| compound | case | method | remark | vertical level above valence band of Si0.75Ge0.25 (charge 0 to -1) [eV] | relaxation energy after the vertical transition (charge 0 to -1) [eV] | vertical level above valence band of Si0.75Ge0.25 (charge -1 to 0) [eV] | relaxation energy after the vertical transition (charge -1 to 0) [eV] | mass-weighted displacement ΔQ between the charge states (0/-1) [amu^½ Å] |
|---|---|---|---|---|---|---|---|---|
| Si vacancy near the interface of a HfO2/SiO2 bilayer on Si0.75Ge0.25(001) strained to match Si | 1.6 Å deep in Si0.75Ge0.25 at the lower interface 4, Si0.75Ge0.25(001)/SiO2, 4 Si neighbours | HSE06 | one site in one model; includes a wider rearrangement of the stack; not converged with the cell's size; this method missed its lab check | 0.65 | 0.19 | 0.28 | 0.18 | 2.7 |